DFT-HSE06 run on V_As close to the interface of Al2O3 and As-terminated In0.5Ga0.5As(001), at 9.7 Å into In0.5Ga0.5As off interface 1, the As-terminated In0.5Ga0.5As (001) upper face bordering Al2O3, with bonds to 2 Ga and 2 In (remark: one site in one model; this method missed its lab check) finished: isotropic In-115 hyperfine coupling of the atom with the most spin (charge state -2) = 1902.1 MHz